Formula & System & Functional & Remark & Nuclear quadrupole coupling constant C_Q of ⁶⁷Zn [MHz] & Quadrupolar asymmetry parameter ηQ \\
\hline
amorphous InGaZnO4 (cooled at 3 K/ps) & Zn atom (with a share of the trapped electrons; neighbours O at 1.97, 1.98 and 1.99 Å; nearest metal In at 2.58 Å; 1.99 Å from the defect) at an O vacancy (charge 0; the missing O was bonded to 1 In, 1 Ga and 1 Zn; nearest metals In at 1.7 Å, Zn at 2.0 Å, Ga at 2.1 Å, Zn at 2.8 Å and Ga at 3.1 Å) & LAK on r2SCAN geometries & such values missed their lab check; a learned potential made the glass; it may ionize in a larger cell & 11.3 & 0.31 \\